DFT results

Task: estimate the PET-OMAD-S (machine-learned potential) result for monoclinic Zr₃Ti₄N₇ (space group C2/m) (-0.8% uniaxial strain along [001]).
Answer: volume 10.4 Å3/atom